At the r2SCAN meta-GGA level, Zr2CoSi2 (C2/m) shows a net moment of 0.00 μB/atom.
According to r2SCAN meta-GGA, Sc₃SbTe₃ (Pm3̄m, #221) has a net moment of 0.00 μB/atom.
At the r2SCAN meta-GGA level, Ir₃Si (I4/mcm, #140) shows a net moment of 0.00 μB/atom.
At the r2SCAN meta-GGA level, Fe₇W₆ (R3̄m, #166) shows a net moment of 0.00 μB/atom.
According to r2SCAN meta-GGA, CuLiO₂ (C2/m, #12) has a net moment of 0.00 μB/atom.
According to r2SCAN meta-GGA, NbTi₅C₅ (C2/m, #12) has a net moment of 0.00 μB/atom.
At the r2SCAN+rVV10 level, La2SnS5 (Pbam) shows a net moment of 0.00 μB/atom.
At the r2SCAN meta-GGA level, Al₅Ni₃Hf₂ (Cmc2₁, #36) shows a net moment of 0.00 μB/atom.
According to r2SCAN meta-GGA, Li₂SbF₅ (Cm, #8) has a net moment of 0.00 μB/atom.
According to revTPSS, HgPt₄Ac (F4̄3m, #216) has a net moment of 0.00 μB/atom.
According to r2SCAN meta-GGA, AcIr (Cmcm) has a net moment of 0.00 μB/atom.
At the r2SCAN meta-GGA level, Pt₄V (Cmmm, #65) shows a net moment of 0.00 μB/atom.
According to r2SCAN meta-GGA, CdGa4As4S (R3m) has a net moment of 0.00 μB/atom.
At the r2SCAN+rVV10 level, PtSnSi (P4/nmm) shows a net moment of 0.00 μB/atom.
According to r2SCAN+rVV10, Bi₂Ag₂Ac (P4/nmm, #129) has a net moment of 0.00 μB/atom.
At the r2SCAN+rVV10 level, ReNaO₄ (P2₁/c, #14) shows a net moment of 0.00 μB/atom.
At the r2SCAN+U level, Sc3VO6 (Ia-3) shows a net moment of 0.00 μB/atom.
According to r2SCAN meta-GGA, PrPtBi (F-43m) (remark: 4f moments left out) has a net moment of 0.00 μB/atom.
At the r2SCAN+rVV10 level, CsKO₂H₂ (P2₁, #4) shows a net moment of 0.00 μB/atom.
According to r2SCAN+rVV10, Ga₄GeSb₂Se (I4̄2m, #121) has a net moment of 0.00 μB/atom.
At the r2SCAN+rVV10 level, BiAuLi₂ (F4̄3m, #216) shows a net moment of 0.00 μB/atom.
According to r2SCAN+U, CrVO4 (Cmmm) has a net moment of 0.50 μB/atom.
At the r2SCAN meta-GGA level, SnGaY₂ (P2₁/m, #11) shows a net moment of 0.00 μB/atom.
According to r2SCAN+rVV10, AlGaInSb₃ (Imm2, #44) has a net moment of 0.00 μB/atom.